First-principles data

Ag4AuIn [Cmmm] / DFT-r2SCAN / Re(ε) at 633 nm -18 / imaginary part of the relative permittivity at 633 nm 7.0
ZrAu4Ga2 [R-3m] / DFT-r2SCAN / shortest Au–Ga distance 2.60 Å / shortest Zr–Au distance 2.90 Å
YMnF5 [C2/c] / r2SCAN+U / second-order elastic constant C44 33.9 GPa / second-order elastic constant C55 56.9 GPa / second-order elastic constant C66 16.6 GPa / second-order elastic constant C15 61.1 GPa / second-order elastic constant C25 -18.6 GPa / second-order elastic constant C35 -18.5 GPa
Hf2Ni9Ga [P4/mmm] / DFT-r2SCAN / EFG V_zz (Hf) 1.35 ×10²¹ V/m² / (V_xx − V_yy)/V_zz at the Hf site 0.00 / size of the Hf NMR quadrupolar coupling C_Q 110 MHz / highest NQR transition frequency for Hf 23.6 MHz / EFG V_zz (Ga) -0.25 ×10²¹ V/m² / (V_xx − V_yy)/V_zz at the Ga site 0.00
Hf2AuZn2 [P4/mbm] / DFT-r2SCAN / average volume per atom 17.5 Å3/atom
YbRe2 [P6_3/mmc] / DFT-r2SCAN / total magnetic moment per atom 0.00 μ_B/atom
ScHCl [R-3m] / r2SCAN+rVV10 / size of the H NMR quadrupolar coupling C_Q 0.0071 MHz / highest NQR transition frequency for H 0.0053 MHz / EFG V_zz (Cl) 0.60 ×10²¹ V/m² / (V_xx − V_yy)/V_zz at the Cl site 0.00 / size of the Cl NMR quadrupolar coupling C_Q 1.18 MHz / highest NQR transition frequency for Cl 0.589 MHz
C15H10ClN3O5 [P-1] / r2SCAN+rVV10 / effective mass of holes at 2° to the a-axis 2.7 m_0 / m_h* (3° from c) 31 m_0
Rh2IrPt2 [Immm] / DFT-r2SCAN / computed band gap E_g 0.00 eV
Rh2Te [P-62m] / DFT-HSE06 / computed band gap with SOC 0.00 eV; vs experimental value: Rh2Te (phase not stated): band gap = 0 eV (a metal, no gap)
MgZr4Zn5 [P4/mmm] / DFT-r2SCAN / worst-axis ρ_0λ 63.9 ×10⁻¹⁶ Ω m²
CaCu3Cr4O12 [Im-3] / r2SCAN+U / computed band gap E_g 0.00 eV
Cs2SrUSe4 [P2/m] / r2SCAN+rVV10 / electron occupation of the 5p subshell per cesium atom 6.0 / cesium 5p band centre (filled states only, valence band top at zero) -9.09 eV / electron occupation of the 6d subshell per uranium atom 2.3 / electron occupation of the 5f subshell per uranium atom 2.9 / uranium 5f band centre (filled states only, valence band top at zero) -0.84 eV / electron occupation of the 4p subshell per selenium atom 4.9
Pt2Ga [P6_3/mmc] / DFT-r2SCAN / average Bader volume per Pt atom 17.4 Å³ / average Bader volume per Ga atom 10.2 Å³
HfRu3Al2 [P4/mmm], 99Ru Mössbauer spectrum / DFT-r2SCAN / site-averaged isomer shift δ_IS (rel. to Ru metal) -0.32 mm/s
tetragonal BaC2 [I4/mmm] / DFT-r2SCAN / electron occupation of the 5p subshell per barium atom 6.0 / barium 5p band centre (filled states only, valence band top at zero) -11.35 eV / electron occupation of the 2p subshell per carbon atom 3.3 / carbon 2p band centre (filled states only, valence band top at zero) -1.57 eV